First-principles data

electron-induced ion-pair dissociation of gaseous RhH(CO)3 into CO⁺ and RhH(CO)2⁻ by PBE0-D3(BJ)//ωB97X-D3(BJ) (remark: not checked against measurements) -> thermochemical onset at 0 K 14.30 eV
the gas-phase dissociative ionization e⁻ + LaMeCl2 → LaCl2 + CH3⁺ + 2 e⁻ by CCSD(T)//ωB97X-D3(BJ) (remark: not checked against measurements) -> thermochemical onset at 0 K 12.57 eV